- 4H-SiC (space group P63mc), interstitial C next to interstitial C, net spin 0 μB at charge +2 and 1 μB at charge +1: DD-r2SCAN + one-dimensional multiphonon theory with HSE06 coupling (remark: such values missed their lab check badly, and real capture can be far faster) hole capture cross section by direct multiphonon emission at 300 K for the defect in charge state +1 2.1e-18 cm²
- beta-Si3N4 (space group P63/m), Ge on Si's site next to interstitial H, net spin 0 μB at charge +1 and 1 μB at charge 0: HSE06 + one-dimensional multiphonon theory (remark: it has rearranged away from the named sites; one charge is never the lowest (negative U); one vibration describes it poorly; such values missed their lab check badly, and real capture can be far faster) hole capture cross section by direct multiphonon emission at 300 K for the defect in charge state 0 1e-18 cm², hole capture cross section by direct multiphonon emission at 150 K for the defect in charge state 0 1.1e-18 cm², hole capture cross section by direct multiphonon emission at 450 K for the defect in charge state 0 1.3e-18 cm², direct multiphonon rate coefficient for hole capture at T = 300 K into the defect with initial charge q = 0 1.2e-11 cm³/s, activation energy of the hole capture cross section near 300 K for charge state 0 0.01 eV